tetragonal BaCaSb (P4/nmm, #129) / DFT-PBEsol / C33: 55.40 GPa / C44: 1.39 GPa / Poisson's ratio (Voigt–Reuss–Hill average): 0.387
tetragonal BeHg4Se5 (I-4, #82) / DFT-PBEsol / C33: 71.90 GPa / C44: 26.91 GPa / Poisson's ratio (Voigt–Reuss–Hill average): 0.349
hexagonal Ni6ScSi6 (P6/mmm, #191) / DFT-PBEsol / C33: 451.6 GPa / C44: 97.17 GPa / Poisson's ratio (Voigt–Reuss–Hill average): 0.284
tetragonal AlTa2W (P4/mmm, #123) / DFT-PBEsol / C33: 316.7 GPa / C44: 114.3 GPa / Poisson's ratio (Voigt–Reuss–Hill average): 0.306 / speed of sound (longitudinal, polycrystalline): 4.802 km/s / S-wave velocity of the polycrystalline material: 2.537 km/s / elastic Debye temperature θD: 331.5 K
tetragonal Ni12Sb3Zn (P4/mmm, #123) / HSEsol / C33: 287.0 GPa / C44: 111.5 GPa / Poisson's ratio (Voigt–Reuss–Hill average): 0.308
Sc3Ir2Sn (P4/mmm) / DFT-PBEsol / C33: 163.6 GPa / C44: 43.70 GPa / Poisson's ratio (Voigt–Reuss–Hill average): 0.298 / speed of sound (longitudinal, polycrystalline): 4.405 km/s / S-wave velocity of the polycrystalline material: 2.362 km/s / elastic Debye temperature θD: 298.1 K
rhombohedral GeLa8S3Se4 (R-3m, #166) / DFT (LDA) / C33: 114.5 GPa / C44: 68.73 GPa / Poisson's ratio (Voigt–Reuss–Hill average): 0.286
HfZr2TiN4 (P-6m2) / DFT-PBEsol / C33: 575.1 GPa / C44: 114.6 GPa / Poisson's ratio (Voigt–Reuss–Hill average): 0.257 / speed of sound (longitudinal, polycrystalline): 7.427 km/s / S-wave velocity of the polycrystalline material: 4.249 km/s / elastic Debye temperature θD: 630.2 K
tetragonal CuPd9Pt2 (P4/mmm, #123) / DFT-HSE06 / C33: 221.5 GPa / C44: 66.99 GPa / Poisson's ratio (Voigt–Reuss–Hill average): 0.388
TiMoC (I41md) / DFT-PBEsol / C33: 290.2 GPa / C44: 98.66 GPa / Poisson's ratio (Voigt–Reuss–Hill average): 0.325 / speed of sound (longitudinal, polycrystalline): 6.851 km/s / S-wave velocity of the polycrystalline material: 3.489 km/s / elastic Debye temperature θD: 500.0 K
tetragonal Pt5Ru3 (P4/mmm, #123) / DFT-PBEsol / C33: 438.6 GPa / C44: 153.7 GPa / Poisson's ratio (Voigt–Reuss–Hill average): 0.303 / speed of sound (longitudinal, polycrystalline): 5.167 km/s / S-wave velocity of the polycrystalline material: 2.747 km/s / elastic Debye temperature θD: 375.9 K
rhombohedral AgAl2Cu4Ni (R3m, #160) / DFT-PBEsol / C33: 277.7 GPa / C44: 33.47 GPa / Poisson's ratio (Voigt–Reuss–Hill average): 0.400 / speed of sound (longitudinal, polycrystalline): 4.989 km/s / S-wave velocity of the polycrystalline material: 2.036 km/s / elastic Debye temperature θD: 295.6 K
rhombohedral Pt4Th3 (R-3, #148) / DFT-PBEsol / C33: 197.5 GPa / C44: 35.12 GPa / Poisson's ratio (Voigt–Reuss–Hill average): 0.405
tetragonal AlIn2Sc5 (I4/mmm, #139) / DFT-PBEsol / C33: 80.79 GPa / C44: 59.25 GPa / Poisson's ratio (Voigt–Reuss–Hill average): 0.298 / speed of sound (longitudinal, polycrystalline): 4.941 km/s / S-wave velocity of the polycrystalline material: 2.649 km/s / elastic Debye temperature θD: 317.3 K
trigonal Al6NiRh3 (P3m1, #156) / DFT-PBEsol / C33: 280.4 GPa / C44: 65.45 GPa / Poisson's ratio (Voigt–Reuss–Hill average): 0.310 / speed of sound (longitudinal, polycrystalline): 6.402 km/s / S-wave velocity of the polycrystalline material: 3.360 km/s / elastic Debye temperature θD: 455.5 K
rhombohedral NiPt2Si4 (R-3m, #166) / DFT-PBEsol / C33: 366.6 GPa / C44: 57.71 GPa / Poisson's ratio (Voigt–Reuss–Hill average): 0.385 / speed of sound (longitudinal, polycrystalline): 5.119 km/s / S-wave velocity of the polycrystalline material: 2.216 km/s / elastic Debye temperature θD: 303.6 K
tetragonal BPSi2 (I-42d, #122) / DFT-PBEsol / C33: 219.5 GPa / C44: 115.4 GPa / Poisson's ratio (Voigt–Reuss–Hill average): 0.191 / empirical-model Hv: 14.52 GPa / speed of sound (longitudinal, polycrystalline): 9.669 km/s / S-wave velocity of the polycrystalline material: 5.975 km/s
Ta2IrAl3 (P63/mmc) / DFT-PBEsol / C33: 359.9 GPa / C44: 120.9 GPa / Poisson's ratio (Voigt–Reuss–Hill average): 0.260 / speed of sound (longitudinal, polycrystalline): 5.490 km/s / S-wave velocity of the polycrystalline material: 3.128 km/s / elastic Debye temperature θD: 418.7 K
CdZnSi2As4 (I-4) / DFT-PBEsol / C33: 99.21 GPa / C44: 49.75 GPa / Poisson's ratio (Voigt–Reuss–Hill average): 0.275 / speed of sound (longitudinal, polycrystalline): 4.957 km/s / S-wave velocity of the polycrystalline material: 2.761 km/s / elastic Debye temperature θD: 323.8 K
Ca2PdIn8 (P4/mmm) / DFT-PBEsol / C33: 81.60 GPa / C44: 29.04 GPa / Poisson's ratio (Voigt–Reuss–Hill average): 0.289
V2Mn3CoSi2 (R3m) / DFT-PBEsol / C33: 469.8 GPa / C44: 146.4 GPa / Poisson's ratio (Voigt–Reuss–Hill average): 0.270 / speed of sound (longitudinal, polycrystalline): 7.993 km/s / S-wave velocity of the polycrystalline material: 4.489 km/s / elastic Debye temperature θD: 671.5 K
tetragonal CuIr2Nb (I4/mmm, #139) / DFT-HSE06 / C33: 367.9 GPa / C44: 151.7 GPa / Poisson's ratio (Voigt–Reuss–Hill average): 0.321
MgY2Rh3 (P-3m1) / DFT-PBEsol / C33: 186.6 GPa / C44: 47.07 GPa / Poisson's ratio (Voigt–Reuss–Hill average): 0.326 / speed of sound (longitudinal, polycrystalline): 4.830 km/s / S-wave velocity of the polycrystalline material: 2.453 km/s / elastic Debye temperature θD: 313.3 K
Zr4PdAu (P4/mmm) / DFT-PBEsol / C33: 152.8 GPa / C44: 72.45 GPa / Poisson's ratio (Voigt–Reuss–Hill average): 0.336 / speed of sound (longitudinal, polycrystalline): 4.635 km/s / S-wave velocity of the polycrystalline material: 2.304 km/s / elastic Debye temperature θD: 283.8 K
tetragonal C2CaCoFe (I-4m2, #119) / DFT-HSE06 / C33: 202.4 GPa / C44: 33.23 GPa / Poisson's ratio (Voigt–Reuss–Hill average): 0.253
Hf3Cu2Al7 (R-3m) / DFT-PBEsol / C33: 245.1 GPa / C44: 88.99 GPa / Poisson's ratio (Voigt–Reuss–Hill average): 0.221 / speed of sound (longitudinal, polycrystalline): 5.721 km/s / S-wave velocity of the polycrystalline material: 3.426 km/s / elastic Debye temperature θD: 448.6 K
Sc3FeGa3Sn2 (P-62m) / DFT-PBEsol / C33: 156.3 GPa / C44: 68.24 GPa / Poisson's ratio (Voigt–Reuss–Hill average): 0.266 / speed of sound (longitudinal, polycrystalline): 4.853 km/s / S-wave velocity of the polycrystalline material: 2.739 km/s / elastic Debye temperature θD: 342.1 K
tetragonal Ga2InZr2 (P4/mbm, #127) / DFT-HSE06 / C33: 181.7 GPa / C44: 105.4 GPa / Poisson's ratio (Voigt–Reuss–Hill average): 0.229
tetragonal Ba4CaF10 (I4/m, #87) / DFT-PBEsol / C33: 104.8 GPa / C44: 24.14 GPa / Poisson's ratio (Voigt–Reuss–Hill average): 0.322 / speed of sound (longitudinal, polycrystalline): 4.565 km/s / S-wave velocity of the polycrystalline material: 2.338 km/s / elastic Debye temperature θD: 297.7 K
Ti6CoS2 (P-62m) / DFT-PBEsol / C33: 261.5 GPa / C44: 98.52 GPa / Poisson's ratio (Voigt–Reuss–Hill average): 0.266 / speed of sound (longitudinal, polycrystalline): 7.233 km/s / S-wave velocity of the polycrystalline material: 4.084 km/s / elastic Debye temperature θD: 561.5 K
rhombohedral BaCa2Mg2Sn2 (R-3m, #166) / DFT-PBEsol / C33: 52.31 GPa / C44: 25.32 GPa / Poisson's ratio (Voigt–Reuss–Hill average): 0.203 / speed of sound (longitudinal, polycrystalline): 4.054 km/s / S-wave velocity of the polycrystalline material: 2.475 km/s / elastic Debye temperature θD: 261.7 K
Ag4TeO5 (I4/m) / DFT-PBEsol / C33: 236.8 GPa / C44: 38.35 GPa / Poisson's ratio (Voigt–Reuss–Hill average): 0.323 / speed of sound (longitudinal, polycrystalline): 4.279 km/s / S-wave velocity of the polycrystalline material: 2.188 km/s / elastic Debye temperature θD: 307.1 K